Simulation summary

At the r2SCAN shifted to the HSE06 gap level, Ba(O₂)₂ (C2) shows an index of refraction at 51° to the a-axis for a wavelength of 589 nm of 1.86, a RI at 589 nm (32° from the c axis) of 2.09 and a b-axis refractive index at 589 nm of 2.17.

At the r2SCAN meta-GGA level, Ti2TaCo (P4/mmm) shows a hyperbolic bandwidth of 0.00 eV and an average imaginary part of the interband relative permittivity (800–2500 nm) of 45.

According to r2SCAN meta-GGA, Sr₂AgSn₃ (Cm) has an elastic constant C11 of 67.1 GPa, an elastic constant C12 of 37.8 GPa, an elastic constant C13 of 20.8 GPa, an elastic constant C22 of 64.8 GPa, an elastic constant C23 of 32.0 GPa and an elastic constant C33 of 82.4 GPa.

At the r2SCAN meta-GGA level, NH₄AlBP₂O₈(OH) (P2₁/c) shows a B_0 of 54 GPa.

At the r2SCAN meta-GGA level, Zr21S8 (I4/m) shows a B_0 of 126 GPa.

According to r2SCAN meta-GGA, TiNbMo (I4mm) has a σ_abs/V for a small spherical nanoparticle in water at λ = 400–700 nm of 11 μm²/μm³ and a σ_abs/V for a small spherical nanoparticle in water at λ = 700–1350 nm of 4.3 μm²/μm³.

At the r2SCAN meta-GGA level, LaAg5 (P6/mmm) shows a 5d orbital population per La atom (occupied states) of 2.2, a centre of gravity of the occupied La 5d states with respect to the Fermi energy of -1.93 eV, a 4f orbital population per La atom (occupied states) of 0.1, a centre of gravity of the occupied La 4f states with respect to the Fermi energy of -2.35 eV, a 4d orbital population per Ag atom (occupied states) of 9.8 and a centre of gravity of the occupied Ag 4d states with respect to the Fermi energy of -4.72 eV.

At the r2SCAN meta-GGA level, Mg₃ZnGa₃ (C2/m) shows a PDOS(E_F) of zinc 3d orbitals per eV per atom of Zn of 0.012, a PDOS(E_F) of gallium 4s orbitals per eV per atom of Ga of 0.044 and a PDOS(E_F) of gallium 4p orbitals per eV per atom of Ga of 0.46.

At the r2SCAN meta-GGA level, VCr2Mn (F-43m) shows an elastic constant C11 of 270 GPa, an elastic constant C12 of 16.2 GPa and an elastic constant C44 of 93.1 GPa.

According to r2SCAN meta-GGA, GdMg (P4/mmm) has a D(E_F) of 0.72 per eV per atom.

According to r2SCAN meta-GGA, Mg₅Au (P6̄2m) has a real part of the dielectric function at 633 nm of -33 and an imaginary relative permittivity (2nk) at 633 nm of 25.

According to r2SCAN meta-GGA, YbOsSi (P4/nmm) has an E_form of -0.62 eV atom⁻¹.

At the r2SCAN+rVV10 level, FrAgPaSe₃ (Cmcm) shows an absolute local spin moment on Pa including SOC of 0.91 μB.

According to r2SCAN+U shifted to the HSE06 gap, Rb₃MoF₆ (P2₁/c) has a direct absorption edge (α = 1 μm⁻¹) of 7.01 eV, a calculated optical absorption onset relative to E_g of 3.04 eV, a direct absorption edge (α = 10 μm⁻¹) of 8.31 eV, a 589 nm absorption coefficient due to k-conserving transitions of 0.00 per μm and an ideal solar cell efficiency η (thickness L = 0.5 μm, direct absorption) of 0.0 %.

According to r2SCAN+rVV10, BaPrAlSe4 (P21/m) has a d_NN(Al–Se) of 2.35 Å, a d_NN(Pr–Se) of 2.99 Å and a d_NN(Ba–Se) of 3.18 Å.

At the r2SCAN meta-GGA level, Y₂MgRhO₆ (P2₁/c) shows an elastic constant C44 of 104 GPa, an elastic constant C55 of 69.6 GPa, an elastic constant C66 of 97.1 GPa, an elastic constant C15 of -1.2 GPa, an elastic constant C25 of -5.5 GPa and an elastic constant C35 of 8.6 GPa.